Computed values

Crystal  System  Method  Remark  ΔG(INT1, adduct) at 25 °C relative to separated reactants [kJ mol⁻¹]
the aqueous cleavage of the Si-O bond of Si(OSiH3)2Cl-OSiH3 (a cluster model of SiO2) by water (helped by H3PO4)  3 further explicit waters, etchant at 1 mol/L, associative path  LC-ωPBE-D3(BJ)/SMD//B3LYP-D4  this method missed its lab check; a structure keeps a stray imaginary mode  42.1
acid hydrolysis of the Si–N bond in the silicon nitride cluster model Si(NH$_2$)$_2$(OH)-NH$_2$ by H$_3$O⁺ in aqueous solution  3 added explicit waters, c(etchant) = 1 mol/L, along the associative path  PBE0-D3(BJ)/SMD//B3LYP-D4  this method missed its lab check; a structure keeps a stray imaginary mode  -26.5